{"formula": "iridium monosilicide (IrSi)", "sg": "Pnma", "case": "random substitution of iridium by silicon, concentration 24% on the iridium sublattice, 12.0 per 100 sites overall", "xc": "r2SCAN on PBEsol geometries", "remark": "a cell changed shape, which a film might not allow", "rough proportion of the projected density of states (PDOS) at the Fermi energy due to silicon [%]": 27, "rough proportion of the projected density of states (PDOS) at the Fermi energy due to iridium [%]": 73}
{"formula": "nickel monosilicide (NiSi)", "sg": "Pnma", "case": "random substitution of nickel by platinum, concentration 12% on the nickel sublattice, 6.2 per 100 sites overall", "xc": "r2SCAN on PBEsol geometries", "rough proportion of the projected density of states (PDOS) at the Fermi energy due to nickel [%]": 74, "rough proportion of the projected density of states (PDOS) at the Fermi energy due to silicon [%]": 19, "rough proportion of the projected density of states (PDOS) at the Fermi energy due to platinum [%]": 7}
{"formula": "amorphous Ir20Al80", "case": "melt-quenched", "xc": "r2SCAN on PBEsol geometries", "remark": "a learned potential made the glass", "approximate relative weight of Ir states in the projected DOS at EF [%]": 59, "approximate relative weight of Al states in the projected DOS at EF [%]": 41}
{"formula": "Ta2N", "sg": "P-3m1", "case": "randomly placed Ti atoms on Ta sites, 3.0 per 100 lattice sites, or 5% of the Ta sites", "xc": "r2SCAN on PBEsol geometries", "rough proportion of the projected density of states (PDOS) at the Fermi energy due to tantalum [%]": 90, "rough proportion of the projected density of states (PDOS) at the Fermi energy due to nitrogen [%]": 5, "rough proportion of the projected density of states (PDOS) at the Fermi energy due to titanium [%]": 5}
{"formula": "NiAl", "sg": "Pm-3m", "case": "randomly placed interstitial H atoms, 6.1 per 100 lattice sites", "xc": "r2SCAN on PBEsol geometries", "rough proportion of the projected density of states (PDOS) at the Fermi energy due to nickel [%]": 91, "rough proportion of the projected density of states (PDOS) at the Fermi energy due to aluminum [%]": 9, "rough proportion of the projected density of states (PDOS) at the Fermi energy due to hydrogen [%]": 0.0}
{"formula": "Ni2Si", "sg": "Pnma", "case": "randomly placed Si atoms on Ni sites, 6.2 per 100 lattice sites, or 9% of the Ni sites", "xc": "r2SCAN on PBEsol geometries", "rough proportion of the projected density of states (PDOS) at the Fermi energy due to silicon [%]": 10, "rough proportion of the projected density of states (PDOS) at the Fermi energy due to nickel [%]": 90}
{"formula": "tungsten silicide (WSi2)", "sg": "I4/mmm", "case": "randomly distributed H interstitials, 3.2 defects per 100 lattice sites", "xc": "r2SCAN on PBEsol geometries", "rough proportion of the projected density of states (PDOS) at the Fermi energy due to tungsten [%]": 76, "rough proportion of the projected density of states (PDOS) at the Fermi energy due to silicon [%]": 24, "rough proportion of the projected density of states (PDOS) at the Fermi energy due to hydrogen [%]": 0.0}
{"formula": "W", "sg": "Im-3m", "case": "randomly placed interstitial O atoms, 12.0 per 100 lattice sites", "xc": "r2SCAN on PBEsol geometries", "remark": "not fully relaxed", "rough proportion of the projected density of states (PDOS) at the Fermi energy due to tungsten [%]": 98, "rough proportion of the projected density of states (PDOS) at the Fermi energy due to oxygen [%]": 2}
{"formula": "Al8Mo3", "sg": "C2/m", "case": "site-exchange disorder, long-range order parameter S = 0.75, with 1 fully ordered and 0 fully disordered", "xc": "r2SCAN on PBEsol geometries", "remark": "a cell changed shape, which a film might not allow", "rough proportion of the projected density of states (PDOS) at the Fermi energy due to aluminum [%]": 13, "rough proportion of the projected density of states (PDOS) at the Fermi energy due to molybdenum [%]": 87}
{"formula": "IrAl", "sg": "Pm-3m", "case": "random substitution of aluminum by copper, concentration 24% on the aluminum sublattice, 11.8 per 100 sites overall", "xc": "r2SCAN on PBEsol geometries", "rough proportion of the projected density of states (PDOS) at the Fermi energy due to iridium [%]": 78, "rough proportion of the projected density of states (PDOS) at the Fermi energy due to aluminum [%]": 0.0, "rough proportion of the projected density of states (PDOS) at the Fermi energy due to copper [%]": 22}
{"formula": "dimolybdenum nitride (Mo2N)", "sg": "I41/amd", "case": "randomly distributed Mo vacancies, concentration 5% on the molybdenum sublattice, 3.1 per 100 sites overall", "xc": "r2SCAN on PBEsol geometries", "remark": "the perfect host distorts too; even the perfect host changes shape in PBEsol, so it may not keep this structure", "rough proportion of the projected density of states (PDOS) at the Fermi energy due to molybdenum [%]": 94, "rough proportion of the projected density of states (PDOS) at the Fermi energy due to nitrogen [%]": 6}
{"formula": "RuSi", "sg": "Pm-3m", "case": "randomly placed Si vacancies, 6.1 per 100 lattice sites, or 12% of the Si sites", "xc": "r2SCAN on PBEsol geometries", "rough proportion of the projected density of states (PDOS) at the Fermi energy due to silicon [%]": 3, "rough proportion of the projected density of states (PDOS) at the Fermi energy due to ruthenium [%]": 97}
{"formula": "Al3Lu", "sg": "Pm-3m", "case": "randomly placed Al vacancies, 5.8 per 100 lattice sites, or 8% of the Al sites", "xc": "r2SCAN on PBEsol geometries", "rough proportion of the projected density of states (PDOS) at the Fermi energy due to lutetium [%]": 67, "rough proportion of the projected density of states (PDOS) at the Fermi energy due to aluminum [%]": 33}